First-principles data

trigonal Al₃C₄Si₂Ti₃ in No. 164 / hybrid DFT (HSE06) / elastic stiffness c33: 342.2 GPa / elastic stiffness c44: 19.59 GPa / polycrystalline Poisson's ratio ν (Hill average): 0.344
Ta4WV in P4/mmm / DFT-PBEsol / elastic stiffness c33: 318.6 GPa / elastic stiffness c44: 61.17 GPa / ħω_p (directional average): 6.818 eV / ab-plane unscreened plasma frequency: 7.414 eV / ħω_p,c: 5.432 eV / product of resistivity and electron mean free path, averaged over directions: 5.693 10⁻¹⁶ Ω m²
tetragonal AuNb₂ in No. 140 / DFT-PBEsol / elastic stiffness c33: 322.4 GPa / elastic stiffness c44: 91.94 GPa / ħω_p (directional average): 3.622 eV / ab-plane unscreened plasma frequency: 3.473 eV / ħω_p,c: 3.903 eV / product of resistivity and electron mean free path, averaged over directions: 13.69 10⁻¹⁶ Ω m²
hexagonal BMo₂P in No. 194 / DFT-PBEsol / elastic stiffness c33: 358.7 GPa / elastic stiffness c44: 210.8 GPa / polycrystalline Poisson's ratio ν (Hill average): 0.294 / longitudinal acoustic velocity (polycrystalline average): 7.332 km/s / polycrystalline transverse sound velocity: 3.963 km/s / θD from the mean sound velocity: 566.0 K
LaPd5P in P4/mmm / DFT-PBEsol / elastic stiffness c33: 219.3 GPa / elastic stiffness c44: 24.01 GPa / polycrystalline Poisson's ratio ν (Hill average): 0.388 / longitudinal acoustic velocity (polycrystalline average): 4.443 km/s / polycrystalline transverse sound velocity: 1.900 km/s / θD from the mean sound velocity: 250.5 K
trigonal Ge₃PbSi₂ in No. 156 / hybrid DFT (HSE06) / elastic stiffness c33: 146.9 GPa / elastic stiffness c44: 34.57 GPa / polycrystalline Poisson's ratio ν (Hill average): 0.246 / longitudinal acoustic velocity (polycrystalline average): 4.661 km/s / polycrystalline transverse sound velocity: 2.705 km/s / θD from the mean sound velocity: 308.3 K
CuGaSe2 in P42/m / DFT-PBEsol / elastic stiffness c33: 46.26 GPa / elastic stiffness c44: 0.88 GPa / polycrystalline Poisson's ratio ν (Hill average): 0.326 / longitudinal acoustic velocity (polycrystalline average): 1.861 km/s / polycrystalline transverse sound velocity: 0.945 km/s / θD from the mean sound velocity: 106.3 K [observed: CuGaSe2 (chalcopyrite, I-42d): Debye temperature = 275 K]
LaGaAl in P63/mmc / DFT-PBEsol / elastic stiffness c33: 88.42 GPa / elastic stiffness c44: 57.70 GPa / ħω_p (directional average): 3.766 eV / ab-plane unscreened plasma frequency: 4.070 eV / ħω_p,c: 3.067 eV / product of resistivity and electron mean free path, averaged over directions: 17.26 10⁻¹⁶ Ω m²
BaSr3Zn2 in P4mm / hybrid DFT (HSE06) / elastic stiffness c33: 26.10 GPa / elastic stiffness c44: 9.75 GPa / polycrystalline Poisson's ratio ν (Hill average): 0.207 / longitudinal acoustic velocity (polycrystalline average): 2.949 km/s / polycrystalline transverse sound velocity: 1.793 km/s / θD from the mean sound velocity: 172.0 K
tetragonal Ag₂Au₄Ca in No. 139 / DFT-PBEsol / elastic stiffness c33: 192.1 GPa / elastic stiffness c44: 17.08 GPa / polycrystalline Poisson's ratio ν (Hill average): 0.387 / longitudinal acoustic velocity (polycrystalline average): 3.378 km/s / polycrystalline transverse sound velocity: 1.449 km/s / θD from the mean sound velocity: 182.8 K
K3Cu3Sb2 in R-3m / DFT-PBEsol / elastic stiffness c33: 42.87 GPa / elastic stiffness c44: 14.78 GPa / polycrystalline Poisson's ratio ν (Hill average): 0.287 / longitudinal acoustic velocity (polycrystalline average): 2.994 km/s / polycrystalline transverse sound velocity: 1.637 km/s / θD from the mean sound velocity: 180.8 K
tetragonal Au₂Ta₃ in No. 139 / DFT-PBEsol / elastic stiffness c33: 313.0 GPa / elastic stiffness c44: 95.06 GPa / polycrystalline Poisson's ratio ν (Hill average): 0.339 / longitudinal acoustic velocity (polycrystalline average): 4.210 km/s / polycrystalline transverse sound velocity: 2.076 km/s / θD from the mean sound velocity: 268.7 K